monoclinic AgO (P2₁/c) / r2SCAN + SOC (remark: The undoped crystal's own electrons and holes change the coefficient by 10 μV/K or more up to 10¹⁹ per cm³ at 300 K, up to 10²⁰ at 600 K and up to 10²¹ at 900 K, and the second set's often at heavier doping and lower temperature too. Those values, of which some even have their sign reversed, hang on the gap, and on giving electrons and holes the same relaxation time. r2SCAN usually makes a gap too narrow. HSE06 gives these bands a gap of 0.84 eV) / thermopower S (undoped, best-conducting direction, 300 K): -371 μV K⁻¹ / thermopower S (undoped, best-conducting direction, 600 K): -227 μV K⁻¹ / thermopower S (undoped, best-conducting direction, 900 K): -164 μV K⁻¹ / undoped Seebeck coefficient along the second-best conducting direction at 300 K: 49 μV K⁻¹ / undoped Seebeck coefficient along the second-best conducting direction at 600 K: 55 μV K⁻¹ / undoped Seebeck coefficient along the second-best conducting direction at 900 K: 46 μV K⁻¹